DFT-PBEsol gives MgBi2SnO6 [Cm] a calculated E_gap of 2.43 eV.